Q: What does r2SCAN give for O7 Sc1 Si2 Y1 (C2) (at 600 K)?
A: The lattice thermal conductivity within one 100 nm grain (a) is 3.6 W/(m K), the lattice thermal conductivity within one 100 nm grain (b) is 2.6 W/(m K) and the lattice thermal conductivity within one 100 nm grain (c) is 3.1 W/(m K).

Task: estimate the r2SCAN result for olivine-type Na2ZnCl4 (at 300 K).
Answer: lattice thermal conductivity within one 100 nm grain (a) 0.64 W/(m K), lattice thermal conductivity within one 100 nm grain (b) 0.87 W/(m K) and lattice thermal conductivity within one 100 nm grain (c) 1.1 W/(m K)

Task: estimate the r2SCAN result for Ge2 O5 Sr1 (P-1) (at 300 K).
Answer: lattice thermal conductivity within one 100 nm grain (a) 3.2 W/(m K), lattice thermal conductivity within one 100 nm grain (b) 3.6 W/(m K) and lattice thermal conductivity within one 100 nm grain (c) 3.8 W/(m K)

Q: What does r²SCAN+rVV10 give for the cesium copper sulfide CsCu3S2 (P-3m1) (at 300 K)?
A: The lattice thermal conductivity within one 100 nm grain (a) is 1.9 W/(m K), the lattice thermal conductivity within one 100 nm grain (b) is 1.9 W/(m K) and the lattice thermal conductivity within one 100 nm grain (c) is 1.2 W/(m K).

Q: What does r²SCAN+U give for As1 Fe1 O4 (P-1) (at 600 K)?
A: The lattice thermal conductivity within one 100 nm grain (a) is 2.7 W/(m K), the lattice thermal conductivity within one 100 nm grain (b) is 2.8 W/(m K) and the lattice thermal conductivity within one 100 nm grain (c) is 4.2 W/(m K).

Task: estimate the r2SCAN result for the strontium platinum oxide Sr3Pt2O6 (C2/c) (at 600 K).
Answer: lattice thermal conductivity within one 100 nm grain (a) 2.5 W/(m K), lattice thermal conductivity within one 100 nm grain (b) 1.4 W/(m K) and lattice thermal conductivity within one 100 nm grain (c) 2.4 W/(m K)

Q: What does r2SCAN give for the sodium magnesium chloride Na2MgCl4 (Pbam) (at 300 K)?
A: The lattice thermal conductivity within one 100 nm grain (a) is 0.93 W/(m K), the lattice thermal conductivity within one 100 nm grain (b) is 0.88 W/(m K) and the lattice thermal conductivity within one 100 nm grain (c) is 1.9 W/(m K).

Task: estimate the r²SCAN+U result for the aluminum vanadium tungsten oxide AlVW2O8 (P2/c) (at 600 K).
Answer: lattice thermal conductivity within one 100 nm grain (a) 4.4 W/(m K), lattice thermal conductivity within one 100 nm grain (b) 3.6 W/(m K) and lattice thermal conductivity within one 100 nm grain (c) 3.8 W/(m K)